P-31m SrSb2O6(10-11)/R-3m MgAl2Se4(0001) junction | r²SCAN+rVV10 | work of separation: 0.30 J m-2 | shortest nearest-neighbour distance across the interface: 3.04 Å | interface dipole potential: 0.46 eV
monolayer SnS2 in contact with WSi2(110) | r²SCAN+rVV10 with HSE06 band edges (remark: the sheet didn't stay whole; this method failed a lab check: a barrier's change between two contacts, against spectra) | φBn: 0.413 eV | φBp: 2.051 eV
P21/m MoTe2(001) on P63/mmc MoS2(0001) | r²SCAN+rVV10 (remark: this method failed a lab check: work of separation) | work of separation: 0.29 J m-2
Pb(001)/Mo-ended MoC(0001) | r²SCAN+rVV10 | work of separation: 2.23 J m-2 | adhesion work (no more than twice the surface energy of the metal): 0.93 J m-2 | contact angle (CA): 0 degrees | interfacial distance: 2.47 Å
film of R-3 MgPSe3(0001) on F-43m GaN(111)A | r²SCAN+rVV10 with HSE06 band edges | VBM of the film relative to the substrate: 1.49 eV | CBM of the film relative to the substrate: 1.49 eV
Ge(001)/NiGe(010) heterointerface with Sb atoms occupying Ge sites, 0.78×10¹⁴ per cm² | DFT-r2SCAN (remark: the reference site may not be converged; an idealized interface; this method failed its lab check) | ΔE_seg (bulk Ge → interface): -0.74 eV | segregation energy from bulk NiGe: -0.47 eV
Pm-3m LaCd(111)/Cmc21 Si2N2O(100) junction | r²SCAN+rVV10 | shortest nearest-neighbour distance across the interface: 2.38 Å
P63/mmc Ho(0001)/Cmc21 HfGeTe4(010) junction | r²SCAN+rVV10 (remark: this method failed a lab check: work of separation) | work of separation: 1.92 J m-2
β-AlInxGa1−xO3 (x = 0.25)/β-AlGaO3 heterostructure on β-AlGaO3(001) | a dielectric-dependent hybrid with spin–orbit coupling (remark: this method failed a lab check: barrier for holes) | VBM of the first layer relative to the second layer: 0.016 eV
Fm-3m SrS(100) on R-3m RbLaSe2(10-11) | r²SCAN+rVV10 | work of separation: 0.36 J m-2 | shortest nearest-neighbour distance across the interface: 3.03 Å | interface dipole potential: 0.18 eV
Pm-3m Cu3Au(100)/Fm-3m ZrN(100) junction | r²SCAN+rVV10 | work of separation: 2.44 J m-2 | shortest nearest-neighbour distance across the interface: 2.08 Å | ΔΦ (film relative to the substrate): 2.49 eV
P63/mmc Ti2AlN(0001) on Pnma LaInO3(110) | r²SCAN+rVV10 (remark: this method failed a lab check: work of separation) | work of separation: 3.68 J m-2
Ta5Si3/InGaP2(001) interface | DFT-r2SCAN | interface energy per unit area: 0.88 J m-2
Pnma InSbS3(001)/P-4m2 CdZnTe2(100) [zincblende (110)] junction | r²SCAN+rVV10 | work of separation: 0.18 J m-2 | shortest nearest-neighbour distance across the interface: 3.00 Å | interface dipole potential: -0.05 eV
P4/mcc NbTe4(100)/P63/mmc CrSb(10-11) junction | r²SCAN+rVV10 | work of separation: 1.24 J m-2 | shortest nearest-neighbour distance across the interface: 2.53 Å | ΔΦ (film relative to the substrate): 1.19 eV
Fd-3m La2Zr2O7(110)/P63/mmc Ti(0001) junction | r²SCAN+rVV10 (remark: this method missed its lab check) | film k-value (static, out-of-plane): 28.5